Simulation summary

Crystal	Symmetry	Method	Magnetic moment [Bohr magnetons per atom]
La2NiIr3As4	P-4m2, no. 115	r²SCAN	0.00
FeTa4Se8	P63/mmc	r²SCAN	0.25
AuCr4Se8	F-43m, no. 216	r²SCAN	0.80
Li2SrNpF8	C2, no. 5	r²SCAN	0.25
BaVTe3	Cmc21	r2SCAN+rVV10	0.21
CsRb2Pa3S8	Cm, no. 8	r2SCAN+rVV10	0.02
Cu(HSeO3)2·2H2O	P21/c	r2SCAN+rVV10	0.00
CoRhSi	P4/nmm, no. 129	r²SCAN	0.00
LaCo2GeP	I4mm	r²SCAN	0.35
Mn6Ga29	P-1	r²SCAN	0.00
La2CoO5	Pnma, no. 62	r2SCAN+U	0.00
BiTiRuO6	P312, no. 149	r²SCAN	0.00
La3CoO7	Cmcm, no. 63	r2SCAN+U	0.19
NbNi5	F-43m, no. 216	r²SCAN	0.12
Rb3(SeO4)2	C2, no. 5	r²SCAN	0.08
Li3Cu2W4O16	P1	r²SCAN	0.00